Formula; Symmetry; System; Functional; PBEsol rms displacement of Ba along one axis at 298 K [Å]
BaCd2Sb2; #164; element: Ba; PBEsol, harmonic; 0.116